First-principles data

Compound, Symmetry, System, Method, Result
Pd5LaCaAs2, P4/mmm, "neutral As-on-Pd antisite (12-fold site), 36-atom cell", r²SCAN+D3(BJ), density of states within about 0.4 eV of the Fermi level 0.353 states/eV per atom
BiPt8, C2/m, -, DFT-r2SCAN, volume 16.3 Å³/atom